First-principles data

crystal & symmetry & case & method & remark & result \\
\hline
Ca$_{3}$Ir$_{2}$Ge$_{4}$ & C2/m & (010) facet, 6.4 Å film & PBEsol & - & workfunction 3.90 eV \\
V2OF4 & P-1 & - & WC & - & largest single-site spin moment (m$_{max}$) 1.940 Bohr magnetons \\
In$_{6}$AlPAs$_{6}$ & Imm2 & substitutional sulfur impurity at the arsenic site (site 3 of 3), 1 in 12 & BLYP & - & calculated HOMO-LUMO gap 0.000 eV \\
Fr2AsOF5 & I4mm & (100) surface, 6.4 Å film & PET-MAD-S 1.6 (machine-learned potential) & - & surface energy σ 0.20 J m-2 \\
ScTi$_{2}$Fe$_{3}$ & P4/mmm & substitutional vanadium impurity at the titanium site, 1 in 8 & r²SCAN & - & unit cell dimension a 2.966 angstrom; c-axis length 9.030 angstrom; mean dopant–neighbour distance over the 8 closest atoms 2.494 angstrom; relative change in volume per atom -0.748 % \\
NbMo$_{3}$S$_{4}$Se$_{4}$ & P$\bar{6}$m2 & substitutional arsenic impurity at the selenium site (next to 3 Nb), 1 in 16 & optB88-vdW & - & N(E) within ~0.4 eV of E$_{F}$ 0.242 states/eV per atom \\
Rb$_{3}$AuSn$_{4}$ & Pmmn & - & r²SCAN+rVV10 & - & calculated max. energy gap near E$_{F}$ 0.710 eV; calculated HOMO-LUMO gap 0.710 eV \\
HfTiSi4 & Pmma & (110) surface, 7.6 Å film & HSE06 & - & N(E) within ~0.2 eV of E$_{F}$ 0.304 states/eV per atom \\
TiTa$_{3}$RuCo$_{7}$ & R3m & substitutional iron impurity at the ruthenium site, 1 in 4 & PBEsol & - & substitution energy E$_{sub}$ -0.12 eV \\
YbNiC2 & Amm2 & (010) surface, 4.5 Å film & r²SCAN & 4f moments left out & total magnetic moment per atom 0.00 Bohr magnetons per atom \\
Pd$_{9}$Sn$_{2}$Pb & P$\bar{3}$m1 & - & HSE06 & doubtful: it includes the strain energy of another functional's geometry & ΔH$_{f}$ -0.62 eV per atom \\
CaPtAl$_{2}$ & R3m & (11$\bar{2}$0) facet, 10.8 Å film & r²SCAN & - & calculated VBM–CBM gap 0.00 eV \\